Simulation summary

When Ge4 Se6 Sn1 in #12 is calculated with DFT (PBEsol), the atomic volume is 22.9 Å^3/atom.
We ran DFT (PBEsol) on Cs3 Cu1 Rb2 Sb2 in #166 (sheared by +1.5% between the [0001] and [11-20] axes) (remark: without LO-TO splitting) and found that its maximum zone-center phonon frequency (no LO-TO splitting) is 235 cm-1.
When Ag2 S2 Sn1 Te1 in #36 is calculated with r2SCANh, the atomic volume is 27.3 Å^3/atom.
We ran DFT (PBEsol) on B1 In2 P1 Sb2 in #119 and found that its heat of formation is 0.21 eV/atom.
When hR24-WB$_3$ is calculated with r2SCAN+SOC, the heat of formation is -0.30 eV/atom.
When Ge1 O8 Zr3 in #215 is calculated with DFT (PBEsol), the electron band mass is 2.05 m_e.
We ran vdW-DF2 on LaCu in R-3m (on the lattice of SrCu) (remark: doubtful) and found that its average v$_F$ is 2.108 10⁵ m/s.
When Al6 Co3 Ni1 Ti2 in #107 is calculated with OFR2, the atomic volume is 12.8 Å^3/atom.
We ran r2SCAN+SOC on As1 Ga3 In1 Sb3 in #8 (6 GPa) and found that its mean density of states in a window of roughly ±0.2 eV centred on E$_F$ is 0.335 states/eV per atom.
We ran hybrid DFT (HSE06) on Al1 Mg1 Pb2 Y1 in #156 and found that its heat of formation is -0.26 eV/atom.
When Al1 N6 Y5 in #65 is calculated with hybrid DFT (HSE06), the atomic volume is 13.7 Å^3/atom.
We ran r2SCAN+D3(BJ) on Hf1 S2 Se2 Zr1 in #8 (uniaxial strain ε = +1% along [010]) and found that its strain energy E$_s$ is 0.935 meV per atom and its stress along the uniaxial loading direction (positive for tension) is 1.244 GPa.